1. BiSbTe3 (R-3m), sheet, 2 layers: r2SCAN+D4 mean electron mass 0.10 electron masses
2. Ga2TeSe (P63mc), sheet, 1 layer: HSE06@PBE (remark: doubtful) ionization potential 5.82 eV
3. TiIrSi2 (titanium iridium silicide) (P21/m), (010) face, 8.0 Å thick: DFT (PBEsol) mean distance to the nearest neighbour 2.413 Å, distance between the film's outermost nuclei 6.395 Å, shortest distance between two atoms 2.317 Å
4. ordered Na0.5Li2.5P (11-20) surface (P3m1), 10.8 Å thick: DFT-LDA (remark: doubtful: it includes the strain energy of another functional's geometry) surface energy 0.75 J/m²
5. diamond cubic Si (Fd-3m), neutral Si interstitial, 32-atom cell: SCC-DFTB (tight binding) theoretical widest gap near the Fermi level 1.296 eV, theoretical gap between filled and empty levels 0.000 eV [experiment: undoped Si (adamantine, Fd-3m): band gap 1.12 eV (300 K)]
6. HAlSe2 (Pnma), neutral Se-site vacancy (3-fold site), 32 atoms per supercell, pure elements as reference: PBE+D3(BJ) (remark: doubtful: it includes the strain energy of another functional's geometry) defect formation energy 1.24 eV
7. LaSiGeNbO8 (I-4m2): HSE03 (remark: doubtful: it includes the strain energy of another functional's geometry) energy of mixing from LaSi2NbO8 and LaGe2NbO8 in the I-4m2 structure 15.00 meV/atom
8. ordered Mg0.8Zn0.2O (Immm): DFT (PBE) bulk modulus 155 GPa